{"formula": "bare C54-TiSi2(001)", "case": "C atom (bonded to 2 H and 2 C; one of 2 alike) of intact adsorbed BuSH, coverage 0.64 per nm²", "xc": "r2SCAN on r2SCAN+rVV10 geometries", "remark": "the thin slab distorts; the surface is metastable, as it has a lower form", "ground-state Bader charge of C [e]": 0.05}
{"formula": "dissociation step *Pt(CH3)3 → *Pt(CH3)2 + *CH3 on the (111) facet of Pt", "xc": "rev-vdW-DF2", "remark": "this method puts whole depositions too far uphill", "ΔE_rxn (species adsorbed separately) [eV]": -0.18}